DFT results

* NH2 adsorbed on Ge(100)-(2×1), with one Cl on each dimer atom, coverage 0.78 per nm², intact: r2SCAN+rVV10 (remark: at best metastable, as a reacted form is lower in r2SCAN+rVV10; a bond of the surface opens) shortest N_ads–Ge_surf bond distance 1.83 Å, largest N-H bond length change upon adsorption -0.008 Å